DFT results

[r2SCAN+rVV10] monoclinic ordered Hf0.5Ti0.5S3 (Pm), temperature: 300 K: third-order force as a percentage of the second-order force for classical thermal displacements = 16, four-phonon share of heat-carrying phonon scattering in per cent = 11, tunnelling contribution as a percentage of thermal conductivity = 2
[r2SCAN+U] rhombohedral KNiAsO4 (R-3), temperature: 600 K: third-order force as a percentage of the second-order force for classical thermal displacements = 24, four-phonon share of heat-carrying phonon scattering in per cent = 15, tunnelling contribution as a percentage of thermal conductivity = 14
[r2SCAN] SrNb4O6 (P4/mmm), at 300 K: third-order force as a percentage of the second-order force for classical thermal displacements = 14, four-phonon share of heat-carrying phonon scattering in per cent = 15, tunnelling contribution as a percentage of thermal conductivity = 8
[r2SCAN+rVV10] Ag3TaTe4 (P-43m), at 600 K: third-order force as a percentage of the second-order force for classical thermal displacements = 29, four-phonon share of heat-carrying phonon scattering in per cent = 42, tunnelling contribution as a percentage of thermal conductivity = 8
[r2SCAN+rVV10] rhombohedral SrLaAsTe (R3m), temperature: 600 K: third-order force as a percentage of the second-order force for classical thermal displacements = 25, four-phonon share of heat-carrying phonon scattering in per cent = 17, tunnelling contribution as a percentage of thermal conductivity = 3
[r2SCAN+U] Mg5NiO6 (C2/m), at 600 K: third-order force as a percentage of the second-order force for classical thermal displacements = 19, four-phonon share of heat-carrying phonon scattering in per cent = 12
[r2SCAN] SrP8N14 (Cmcm), at 600 K: third-order force as a percentage of the second-order force for classical thermal displacements = 16, four-phonon share of heat-carrying phonon scattering in per cent = 9, tunnelling contribution as a percentage of thermal conductivity = 8
[r2SCAN] orthorhombic Zn2GeAs4 (Pnma), temperature: 600 K: third-order force as a percentage of the second-order force for classical thermal displacements = 25, four-phonon share of heat-carrying phonon scattering in per cent = 12, tunnelling contribution as a percentage of thermal conductivity = 10
[r2SCAN] monoclinic Na5PuO6 (C2/m), temperature: 300 K: third-order force as a percentage of the second-order force for classical thermal displacements = 17, four-phonon share of heat-carrying phonon scattering in per cent = 18, tunnelling contribution as a percentage of thermal conductivity = 12
[r2SCAN] monoclinic Ca3AlN3 (P21/c), temperature: 600 K: third-order force as a percentage of the second-order force for classical thermal displacements = 19, four-phonon share of heat-carrying phonon scattering in per cent = 16, tunnelling contribution as a percentage of thermal conductivity = 43
[r2SCAN] chalcopyrite MgSiN2 (I-42d), temperature: 600 K: third-order force as a percentage of the second-order force for classical thermal displacements = 18, four-phonon share of heat-carrying phonon scattering in per cent = 5, tunnelling contribution as a percentage of thermal conductivity = 2
[r2SCAN] TiGeO4 (I-4m2), at 300 K: third-order force as a percentage of the second-order force for classical thermal displacements = 12, four-phonon share of heat-carrying phonon scattering in per cent = 4, tunnelling contribution as a percentage of thermal conductivity = 2
[r2SCAN] tetragonal BeCN2 (I-42d), temperature: 600 K: third-order force as a percentage of the second-order force for classical thermal displacements = 20, four-phonon share of heat-carrying phonon scattering in per cent = 20, tunnelling contribution as a percentage of thermal conductivity = 9
[r2SCAN] orthorhombic ZnScInS4 (Imma), temperature: 300 K: third-order force as a percentage of the second-order force for classical thermal displacements = 20, four-phonon share of heat-carrying phonon scattering in per cent = 8, tunnelling contribution as a percentage of thermal conductivity = 5
[r2SCAN] orthorhombic MgNb2S4 (Pnnm), temperature: 300 K: third-order force as a percentage of the second-order force for classical thermal displacements = 13, four-phonon share of heat-carrying phonon scattering in per cent = 3, tunnelling contribution as a percentage of thermal conductivity = 1
[r2SCAN] double perovskite Ba2HoRuO6, temperature: 300 K: third-order force as a percentage of the second-order force for classical thermal displacements = 16, four-phonon share of heat-carrying phonon scattering in per cent = 16, tunnelling contribution as a percentage of thermal conductivity = 4
[r2SCAN+rVV10] hexagonal Ba3As2P (P-62m), temperature: 300 K: third-order force as a percentage of the second-order force for classical thermal displacements = 23, four-phonon share of heat-carrying phonon scattering in per cent = 5, tunnelling contribution as a percentage of thermal conductivity = 5
[r2SCAN] cubic Cu2O (Pn-3m), temperature: 300 K: third-order force as a percentage of the second-order force for classical thermal displacements = 25, four-phonon share of heat-carrying phonon scattering in per cent = 27, tunnelling contribution as a percentage of thermal conductivity = 6
[r2SCAN+rVV10] trigonal ordered Hg0.5Cd0.5Se (P3m1), temperature: 300 K: third-order force as a percentage of the second-order force for classical thermal displacements = 27, four-phonon share of heat-carrying phonon scattering in per cent = 48, tunnelling contribution as a percentage of thermal conductivity = 9
[r2SCAN] hexagonal Sm3MnAlS7 (P63), temperature: 600 K: third-order force as a percentage of the second-order force for classical thermal displacements = 25, four-phonon share of heat-carrying phonon scattering in per cent = 8, tunnelling contribution as a percentage of thermal conductivity = 27
[r2SCAN] orthorhombic AgPdInO4 (Imma), temperature: 600 K: third-order force as a percentage of the second-order force for classical thermal displacements = 23, four-phonon share of heat-carrying phonon scattering in per cent = 13, tunnelling contribution as a percentage of thermal conductivity = 18
[r2SCAN+U] Mn4Ta2O9 (P-3c1), at 300 K: third-order force as a percentage of the second-order force for classical thermal displacements = 17, four-phonon share of heat-carrying phonon scattering in per cent = 7, tunnelling contribution as a percentage of thermal conductivity = 13
[r2SCAN] orthorhombic BiSc2IrO8 (Cmmm), temperature: 300 K: third-order force as a percentage of the second-order force for classical thermal displacements = 14, four-phonon share of heat-carrying phonon scattering in per cent = 4, tunnelling contribution as a percentage of thermal conductivity = 2
[r2SCAN+U+rVV10] triclinic LiVCl4 (P-1), temperature: 300 K: third-order force as a percentage of the second-order force for classical thermal displacements = 21, four-phonon share of heat-carrying phonon scattering in per cent = 9, tunnelling contribution as a percentage of thermal conductivity = 6
[r2SCAN] AmAsO4 (I41/a), at 300 K: third-order force as a percentage of the second-order force for classical thermal displacements = 15, four-phonon share of heat-carrying phonon scattering in per cent = 3, tunnelling contribution as a percentage of thermal conductivity = 3
[r2SCAN+rVV10] tetragonal Ba4BiSbO (I4mm), temperature: 600 K: third-order force as a percentage of the second-order force for classical thermal displacements = 27, four-phonon share of heat-carrying phonon scattering in per cent = 15, tunnelling contribution as a percentage of thermal conductivity = 19
[r2SCAN] delafossite CuInO2 (R-3m), at 300 K: third-order force as a percentage of the second-order force for classical thermal displacements = 19, four-phonon share of heat-carrying phonon scattering in per cent = 10, tunnelling contribution as a percentage of thermal conductivity = 0.00
[r2SCAN] Sr2InF7 (P21/c), at 300 K: third-order force as a percentage of the second-order force for classical thermal displacements = 21, four-phonon share of heat-carrying phonon scattering in per cent = 8, tunnelling contribution as a percentage of thermal conductivity = 34
[r2SCAN+U] triclinic Cs4Co3F10 (P-1), temperature: 300 K: third-order force as a percentage of the second-order force for classical thermal displacements = 28, four-phonon share of heat-carrying phonon scattering in per cent = 19, tunnelling contribution as a percentage of thermal conductivity = 42
[r2SCAN+U] hematite (Fe2O3), temperature: 300 K: third-order force as a percentage of the second-order force for classical thermal displacements = 15, four-phonon share of heat-carrying phonon scattering in per cent = 5, tunnelling contribution as a percentage of thermal conductivity = 3
[r2SCAN] khatyrkite (CuAl2), temperature: 600 K: third-order force as a percentage of the second-order force for classical thermal displacements = 30, four-phonon share of heat-carrying phonon scattering in per cent = 13, tunnelling contribution as a percentage of thermal conductivity = 10
[r2SCAN] Pd5Al3 (Pbam), at 300 K: third-order force as a percentage of the second-order force for classical thermal displacements = 19, four-phonon share of heat-carrying phonon scattering in per cent = 11, tunnelling contribution as a percentage of thermal conductivity = 9